Simulation summary

According to ωB97M-V/SMD//B3LYP-D4, the second transition state in the aqueous cleavage of the Si-H bond of Si(SiH3)2(OH)-H (a cluster model of silicon) by HF2⁻ with NH4⁺ (3 further explicit waters, etchant at 1 mol/L, its parts already together, associative path; at this point: Si-H breaks and H transfer) has a Wiberg bond order between the central Si and the leaving H of 0.33, an intrinsic atomic orbital partial charge on the central silicon atom of 1.01 e and a q_IAO(leaving H) of -0.32 e.
According to ωB97M-V/SMD//B3LYP-D4, the fourth transition state in the aqueous oxidation of the Si-H bond of SiF3-H by H2O2 with F⁻ (3 further explicit waters, etchant at 1 mol/L, its parts already together, multistep oxidation; at this point: Si-F forms and H transfer) has a Wiberg bond order between the central Si and the leaving H of 0.79, an intrinsic atomic orbital partial charge on the central silicon atom of 1.74 e, a q_IAO(leaving H) of -0.29 e and a Wiberg bond index of the forming Si–F bond of 0.19.
At the ωB97M-V/SMD//B3LYP-D4 level, the first transition state in the aqueous oxidation of the Si-H bond of Si-H at a corner of a ten-atom cage cut from silicon and capped with H, as on a (111) face (a cluster model of silicon) by ClO⁻ (3 further explicit waters, etchant at 1 mol/L, multistep oxidation; at this point: Si-O forms) shows a Wiberg bond order between the central Si and the leaving H of 0.94, an intrinsic atomic orbital partial charge on the central silicon atom of 0.16 e, a q_IAO(leaving H) of -0.10 e and a Wiberg bond index of the forming Si–O bond of 0.11.
At the ωB97M-V/SMD//B3LYP-D4 level, the second transition state in the aqueous cleavage of the Si-H bond of SiH(SiH3)2-H (a cluster model of silicon) by HF (6 further explicit waters, etchant at 1 mol/L, associative path; at this point: Si-H breaks and H transfer) shows a Wiberg bond order between the central Si and the leaving H of 0.35, an intrinsic atomic orbital partial charge on the central silicon atom of 0.57 e and a q_IAO(leaving H) of -0.28 e.